First-principles data

Task: estimate the r2SCAN meta-GGA result for B₂C₂Mg(110) (Pnnm, #58) (B termination above C and B).
Answer: surface energy σ 2.30 J m-2